With r2SCAN with HSE06 band edges, we obtain for a substitutional Mo impurity at the Nb site in ferroelectric NbLiO3 a most positive stable charge state of 1 e and a lowest stable charge state q of -2 e. Calculations on a substitutional As impurity at the Zn site in wurtzite ZnO in P6_3mc, no. 186 with r2SCAN with HSE06 band edges (remark: a further charge may be stable) yield a most positive stable charge state of 3 e and a lowest stable charge state q of 1 e. Calculations on Ti on Mo's site in 2H-MoTe2 in P63/mmc with r2SCAN+rVV10 with HSE06 band edges (remark: a further charge may be stable; this method missed its lab check) yield a most positive stable charge state of 0.00 e and a lowest stable charge state q of -2 e. With DD-RSH-CAM, we obtain for a substitutional C impurity at the B site in cubic BAs in F-43m, no. 216 (remark: a further charge may be stable; this method missed its lab check) a most positive stable charge state of 1 e and a lowest stable charge state q of 0.00 e. With r2SCAN with HSE06 band edges, we obtain for Au on Ga's site in zinc-blende GaAs in F-43m (remark: a lower state may be missing) a most positive stable charge state of 0.00 e. Calculations on H on S's site in 3R-MoS2 in R3m (on the 3a site with 3 Mo neighbours at a mean 2.40 Å) with HSE (remark: a charge may not be stable; this method missed its lab check) yield a most positive stable charge state of 1 e. With r2SCAN with HSE06 band edges, we obtain for W on Al's site in α-AlF3 in R-3c (remark: the carriers may be the host's own; a charge may not be stable) a most positive stable charge state of 3 e. With DD-RSH-CAM, we obtain for a substitutional Na impurity at the Ga site in corundum-type Ga2O3 a most positive stable charge state of 4 e and a lowest stable charge state q of -2 e. Calculations on Au in an interstitial position in zinc-blende InAs with DD-RSH-CAM (remark: a lower state may be missing; this method missed its lab check) yield a most positive stable charge state of 1 e and a lowest stable charge state q of 0.00 e. With r2SCAN with HSE06 band edges, we obtain for a substitutional Sr impurity at the Si site in zinc-blende GeSi a most positive stable charge state of 1 e. Calculations on Sr on Hf's site in HfO2 in Pca21 with r2SCAN with HSE06 band edges (remark: a charge may not be stable; a further charge may be stable) yield a most positive stable charge state of 2 e. Calculations on Mo in an interstitial position in Si-I with HSE (remark: a lower state may be missing; this method missed its lab check) yield a most positive stable charge state of 1 e and a lowest stable charge state q of 0.00 e. Calculations on Be on Ga's site in ZnInGaO4 in R3m with r2SCAN with HSE06 band edges (remark: this method missed its lab check) yield a most positive stable charge state of 1 e and a lowest stable charge state q of -1 e. With DD-RSH-CAM, we obtain for a substitutional Zn impurity at the Al site in monoclinic Al7GaN8 in Cm, no. 8 (chemically ordered alloy, 2a site, 4 N neighbors, mean bond length 1.90 Å) (remark: a lower state may be missing; a further charge may be stable; this method missed its lab check) a most positive stable charge state of 1 e and a lowest stable charge state q of -1 e. With HSE, we obtain for a substitutional H impurity at the O site in rutile SnO2 (remark: a further charge may be stable; this method missed its lab check) a most positive stable charge state of 1 e and a lowest stable charge state q of 0.00 e. With HSE, we obtain for a substitutional N atom in cubic diamond (C) (remark: this method missed its lab check) a most positive stable charge state of 1 e and a lowest stable charge state q of -1 e.